Calculated properties

Within DFT-r2SCAN, K2Sb2SSe3 in P1 is found to have an energy of formation of -0.83 eV per atom.

Within DFT-HSE06, the (11-20) face of SnPbO3 in R-3c (11.6 Å thin film) is found to have a mean distance to the nearest neighbour of 2.109 Å, a distance between the film's outermost nuclei of 10.78 Å and a shortest distance between two atoms of 1.948 Å.